Calculated properties

HSE06@PBE run on wurtzite SiGe in P63mc, -2% uniaxial strain along [1-100] finished: calculated band gap = 0.73 eV [measured: Si0.5Ge0.5 (alloy, amorphous): optical gap = 1.43 eV (film, hydrogenated a-Si,Ge:H, about 50 at.% Ge, magnetron sputtered, Tauc plot)]